Computed values

[AM05] triclinic GeSi5Sn2 in P1: volume = 24 Å³/atom
[DFT (PBEsol)] monoclinic PdPtSe4 in P21/c, (001) face, thickness t = 8.9 Å: electron affinity = 4.5 eV